DFT results

compound & symmetry & system & method & m$_h$* (harmonic average over directions) [m_0] & E$_{strained}$ − E$_{unstrained}$ [meV/atom] & half-trace of the in-plane stress tensor (compression negative) [GPa] \\
\hline
S & Pnnm & +3% biaxial strain in the (001) plane, other dimensions held & r2SCAN+D3(BJ) & 1.300 & 2.825 & 0.637 \\